Calculated properties

When MnVO3 [P-1] is calculated with r2SCAN+U, the bulk modulus is 167 GPa.
When Ba3V2O8 [R-3m] is calculated with r²SCAN, the bulk modulus is 79 GPa.
When Re(NH3)2O(OH)2 [P1, no. 1] is calculated with r2SCAN+rVV10, the bulk modulus is 63 GPa.
We ran r²SCAN on LiNi2IrO6 [R3, no. 146] and found that its bulk modulus is 147 GPa.